Calculated properties

C49 titanium disilicide [Cmcm, orthorhombic], molybdenum-for-silicon substitution (12-fold site), 5% Mo by r2SCAN -> cell length a 3.544 Å, b-axis lattice constant 13.47 Å, cell parameter along the c axis 3.608 Å, ⟨d⟩ from the doped site to its 12 NNs 2.753 Å, relative variation of the volume per atom 1.165 %
Rh$_3$Co$_7$ [P$\bar{6}$m2, hexagonal], ruthenium-for-cobalt substitution (site 2 of 4), 14.3% Ru by PBEsol -> N(E) within ~0.4 eV of E$_F$ 1.223 states/eV per atom, DOS spin polarization near E$_F$ -5.68 %, total spin magnetic moment of the cell 10.61 μ_B, largest on-site spin moment 1.811 μ_B
SrLa$_2$Ag$_2$Al$_7$ [C2/m, monoclinic], neutral vacancy on the lanthanum sublattice, 36-atom cell by vdW-DF2 -> N(E) within ~0.4 eV of E$_F$ 0.443 states/eV per atom
FrLiZnPo$_2$ [I$\bar{4}$m2, tetragonal], bismuth-for-polonium substitution, 1 in 10 by LDA -> total spin magnetic moment of the cell 1 μ_B, largest on-site spin moment 0.354 μ_B
ZrRuI$_6$ [P31m, trigonal], titanium-for-zirconium substitution, 1 in 6 by r²SCAN+D3(BJ) -> cell length a 7.175 Å, cell parameter along the c axis 6.481 Å, ⟨d⟩ from the doped site to its 7 NNs 2.773 Å, relative variation of the volume per atom -0.819 %
Fe$_2$Pd$_3$Ni, slab cut parallel to the (100) plane, about 12 Å thick ({112} on the underlying tetragonal axes) by PBEsol -> cell length a 3.772 Å, b-axis lattice constant 5.260 Å, ⟨d$_{NN}$⟩ 2.530 Å, out-of-plane distance between the outermost atoms 10.43 Å
HfRhP [P31m], neutral Rh-on-P antisite (next to 3 Hf and 6 Rh), 27-atom cell by r2SCAN -> N(E) within ~0.4 eV of E$_F$ 0.526 states/eV per atom
MgVO3 [Cmcm], Bi substituting for V, 1 in 8 by r²SCAN+rVV10 -> total spin magnetic moment of the cell 6 μ_B, largest on-site spin moment 0.808 μ_B
BaAuSbTe3 [P21/m], As substituting for Te (next to 1 Au and 2 Sb), 1 in 12 by r2SCAN -> substitutional energy 0.6 eV
Al4PAs3 [P3m1], (11-20) surface, 7.9 Å film by WC (remark: doubtful: it includes the strain energy of another functional's geometry) -> surface energy 0.7 J m-2
TiVAl$_2$ [I4/mmm, tetragonal] by PBEsol -> C13 106.5 GPa, C33 190.9 GPa, C44 129.3 GPa, ν$_{VRH}$ 0.294
Zr$_2$ZnIn [Pmmm, orthorhombic], (110) face, 9.9 Å film by r2SCAN -> ⟨d$_{NN}$⟩ 2.963 Å, film thickness measured between the outermost atomic centers 7.935 Å, minimum nearest-neighbour distance 2.936 Å